DFT results

| Compound | Symmetry | System | Method | Remark | ²⁷Al isotropic hyperfine coupling constant [MHz] | b(²⁷Al) = (A$_{∥}$ − A$_{iso}$)/2 [MHz] |
|---|---|---|---|---|---|---|
| AlN (aluminum nitride) | - | silicon–vacancy complex (Si$_{\mathrm{Al}}$–Vac$_{\mathrm{N}}$), charge -3, spin 1/2, about Cs symmetry, nucleus: Al with 3 N at 1.91 to 1.93 Å and 1 Si at 2.33 Å, 2.33 Å from the atom with the most spin, mean of 2 alike | DD-PBE0 on HSE06 geometries | the isotropic part lacks core polarization | 90.1 | 8.85 |
| theta-Al2O3 | C2/m | vacancy of O next to a vacancy of O, charge +1, spin 1/2, on the O site with 3 Al at a mean 1.83 Å and the O site with 3 Al at a mean 1.79 Å, about C1 symmetry, nucleus: Al with 3 O at 1.77 to 1.82 Å, 2.62 Å from the atom with the most spin | DFT-HSE06 | this charge is never the stable one; the isotropic part lacks core polarization | 129 | 7.95 |
| m-hafnium oxide | - | aluminum–aluminum complex (Al$_{\mathrm{Hf}}$–Al$_{\mathrm{Hf}}$), charge -1, spin 1/2, about C1 symmetry, nucleus: Al with 6 O at 1.87 to 2.03 Å, part of the defect, 1.92 Å from the atom with the most spin | r2SCAN on HSE06 geometries | this charge is never the stable one; the isotropic part lacks core polarization | -19.8 | 0.85 |